Simulation summary

## Co4NiPtGa6 [I4/mmm]
r²SCAN results
remark: doubtful: the cell and its end members may not have kept one structure
energy of mixing from Co2NiGa3 and Co2PtGa3 in the P4/mmm structure: -1.909 meV/atom